formula	case	method	remark	result
F on O's site in amorphous In-Ga oxide (In:Ga = 1:2)	at an O site originally bonded to Ga at 1.84 Å, In at 2.11 Å, In at 2.19 Å, Fermi level at the conduction band minimum, against ½F2 and ½O2	HSE06 hybrid DFT	a learned potential made the glass; not checked against measurements; one site in one model	formation energy (charge +1) -0.33 eV; formation energy (charge -1) 0.17 eV
CH₃NH adsorbed on the Ru(101̄5) surface	-	rev-vdW-DF2	this method missed its lab check	formation energy (against CH4(g), NH3(g) and H2(g)) -0.42 eV
CH2 adsorbed on Ni(111)	-	r²SCAN+rVV10//rev-vdW-DF2	the same calculation in rev-vdW-DF2 missed its lab check	formation energy (against CH4(g) and H2(g)) 0.91 eV
V_O near the a-HfO₂/a-InGaZnO₄ interface	2.0 Å into the amorphous InGaZnO4 from interface 2, at a site bonded to 2 Ga + 1 In + 1 Zn, Fermi level at the VBM of amorphous InGaZnO4, against O2 molecules	HISS	one site in one model; not checked against measurements	formation energy (charge 0) 4.53 eV
substitutional N at the O site in low-density amorphous InGaZnO₄ (ρ = 5.24 g/cm³)	at an O site originally bonded to Ga at 1.91 Å, Zn at 1.95 Å, In at 2.17 Å, Fermi level at the conduction band minimum, against ½N2 and ½O2	r2SCAN meta-GGA	a learned potential made the glass; not checked against measurements, and a related check on crystals missed; a single hole may be bound too weakly; one site in one model	formation energy (charge 0) 4.37 eV
AlH adsorbed on Al/Ni-terminated NiAl(110)	-	optB88-vdW//rev-vdW-DF2	the same calculation in rev-vdW-DF2 missed its lab check	formation energy (against Al(s) and H2(g)) -0.50 eV
CH₃C(N)N adsorbed on the Cu(111) surface	-	optB88-vdW//rev-vdW-DF2	the same calculation in rev-vdW-DF2 missed its lab check	formation energy (against CH4(g), NH3(g) and H2(g)) 4.05 eV
CH₃C(CH₃)OH adsorbed on the Mo(110) surface	-	r²SCAN+rVV10//rev-vdW-DF2	the same calculation in rev-vdW-DF2 missed its lab check	formation energy (against CH4(g), H2O(g) and H2(g)) 1.73 eV
O-site vacancy in amorphous quaternary In–Ga–Zn–O, In:Ga:Zn = 10:1:1	mean over sites, Fermi level at the conduction band minimum, against ½O2	r2SCAN meta-GGA	a learned potential made the glass; not checked against measurements; some of its traps are shallow in r2SCAN, and may ionise in a larger cell	formation energy (charge 0) 3.45 eV
atomic H adsorbed on Rh(111) precovered with 23.5 B per nm²	1.57 nm² cell	r²SCAN+rVV10//rev-vdW-DF2	the same calculation in rev-vdW-DF2 missed its lab check on clean surfaces; the layer has a lower arrangement that the search missed; the search may have missed a lower arrangement of the layer; the slab's lower magnetic state isn't used	formation energy (against H2(g)) -0.69 eV
interstitial H near the interface of nitrided SiO2 on the polar faces of 4H-SiC	3.5 Å into the amorphous SiO2 from interface 1, the Si face, (0001), of 4H-SiC against nitrided SiO2, bonded to 1 C at charge +1, bonded to 1 Si at charge -1, Fermi level at the VBM of 4H-SiC, against H2 molecules	HISS	one site in one model; not checked against measurements	formation energy (charge 0) 2.29 eV
O_i defect in amorphous In-Zn oxide, cation ratio In:Zn = 1:3	at a site where it rests at charge 0 as a peroxide ion, with O bonded to Zn at 1.94 Å, Zn at 2.08 Å, Zn at 2.15 Å, and O bonded to Zn at 1.99 Å, Zn at 2.14 Å, Zn at 2.29 Å, Fermi level at the conduction band minimum, against ½O2	DD-PBE0	a learned potential made the glass; not checked against measurements, and a related check on crystals missed; one site in one model; includes a lasting rearrangement of the glass	formation energy (charge -2) -0.86 eV
TaCp(CO)3 adsorbed on Al-terminated Al3Ta(110)	-	optB88-vdW//rev-vdW-DF2	the same calculation in rev-vdW-DF2 missed its lab check	formation energy (against Ta(s), CH4(g), H2O(g) and H2(g)) 8.82 eV
Hf(NH₃)F* on Hf/N-terminated HfN(100)	-	rev-vdW-DF2	this method missed its lab check; the program warned about an electronic state	formation energy (against Hf(s), HF(g), NH3(g) and H2(g)) -1.89 eV
CHCO adsorbed on Ir(211)	-	rev-vdW-DF2	this method missed its lab check	formation energy (against CH4(g), H2O(g) and H2(g)) 1.86 eV
interstitial Cl in amorphous In2O3	at a site where it rests at charge -1 as a chloride ion, with Cl bonded to In at 2.56 Å, In at 2.97 Å, Fermi level at the conduction band minimum, against ½Cl2	DD-PBE0	a learned potential made the glass; not checked against measurements; one site in one model	formation energy (charge -1) -0.59 eV
an O vacancy near the interface of SiO2 on Si0.75Ge0.25(001) strained to Si	0.3 Å into the Si0.75Ge0.25 from interface 1, at a site bonded to 2 Si, Fermi level at the VBM of Si0.75Ge0.25, against O2 molecules	HISS	one site in one model; not checked against measurements	formation energy (charge 0) 5.40 eV
interstitial F in a non-crystalline In-Ga-Zn mixed oxide (In:Ga:Zn = 2:1:2 by moles of metal)	at a site where it rests at charge -1 as a fluoride ion, with F bonded to Zn at 2.18 Å, In at 2.30 Å, In at 2.45 Å, Fermi level at the conduction band minimum, against ½F2	r2SCAN meta-GGA	a learned potential made the glass; not checked against measurements; one site in one model	formation energy (charge -1) -3.05 eV
Zn(N(CH3)2) adsorbed on W(110)	-	RPBE//rev-vdW-DF2	the same calculation in rev-vdW-DF2 missed its lab check	formation energy (against Zn(s), CH4(g), NH3(g) and H2(g)) 1.72 eV
one excess H2O in molecular or dissociated (2 OH) form in a-InGaZnO (In/Ga/Zn = 1/1/2)	at a site beside a void where it rests at charge 0 as two hydroxyls, with O bonded to Ga at 1.89 Å, Zn at 2.05 Å, and O bonded to Ga at 1.91 Å, In at 2.11 Å, Fermi level at the conduction band minimum, against water vapour	DD-PBE0	a learned potential made the glass; not checked against measurements, and a related check on crystals missed; without dispersion; one site in one model	formation energy (charge 0) -1.16 eV
interstitial O near the a-SiO₂/a-InGaZnO₄ interface (model 2)	1.1 Å into the amorphous InGaZnO4 from interface 2, bonded to 2 In + 1 Zn at charge +2, bonded to 2 In + 1 Zn at charge -2, Fermi level at the VBM of amorphous InGaZnO4, against O2 molecules	HISS	one site in one model; not converged with the cell's size; not checked against measurements	formation energy (charge -1) 3.23 eV; formation energy (charge -2) 5.27 eV
Ni(CH2CCH2)Cp adsorbed on Si-terminated NiSi2(111)	-	RPBE//rev-vdW-DF2	the same calculation in rev-vdW-DF2 missed its lab check	formation energy (against Ni(s), CH4(g) and H2(g)) 10.25 eV
Ta((CH3)3CN)(NH3) adsorbed on N-terminated ε-TaN(10-11)	-	r²SCAN+rVV10//rev-vdW-DF2	the same calculation in rev-vdW-DF2 missed its lab check	formation energy (against Ta(s), CH4(g), NH3(g) and H2(g)) 0.64 eV
cyclo[CCHCH₂CHCHCHCHCH] on Si-terminated IrSi(011) (axes b < a < c)	-	optB88-vdW//rev-vdW-DF2	the same calculation in rev-vdW-DF2 missed its lab check	formation energy (against CH4(g) and H2(g)) 8.51 eV
adsorbed OH on Si-terminated TaSi₂(101̄2)	-	optB88-vdW//rev-vdW-DF2	the same calculation in rev-vdW-DF2 missed its lab check	formation energy (against H2O(g) and H2(g)) -1.16 eV
AlCpI adsorbed on Al-terminated γ-TiAl(110)	-	rev-vdW-DF2	this method missed its lab check	formation energy (against Al(s), CH4(g), HI(g) and H2(g)) 3.13 eV
OSiO* on Ni/Si-terminated NiSi(111)	-	rev-vdW-DF2	this method missed its lab check	formation energy (against H2O(g), SiH4(g) and H2(g)) -2.88 eV
CCHCHCCHC on Si-terminated C54-TiSi₂(111)	-	RPBE//rev-vdW-DF2	the same calculation in rev-vdW-DF2 missed its lab check; the surface itself rearranges	formation energy (against CH4(g) and H2(g)) 9.54 eV
interstitial H near the interface of monoclinic HfO2(001) on amorphous SiO2	0.6 Å into the monoclinic HfO2 from interface 2, bonded to 1 O at charge +2, bonded to 1 Hf + 1 Si at charge -1, Fermi level at the VBM of monoclinic HfO2, against H2 molecules	r2SCAN meta-GGA	one site in one model; not checked against measurements	formation energy (charge +2) -1.14 eV
Mo(NH₃)F₆* on the Mo/N-terminated β-Mo₂N(001) surface	-	rev-vdW-DF2	this method missed its lab check	formation energy (against Mo(s), HF(g), NH3(g) and H2(g)) -6.50 eV
CH₂CCH* on Co/Si-terminated CoSi₂(110)	-	RPBE//rev-vdW-DF2	the same calculation in rev-vdW-DF2 missed its lab check	formation energy (against CH4(g) and H2(g)) 4.14 eV
CHCHCCHCHC adsorbed on Co(0001)	-	optB88-vdW//rev-vdW-DF2	the same calculation in rev-vdW-DF2 missed its lab check	formation energy (against CH4(g) and H2(g)) 6.60 eV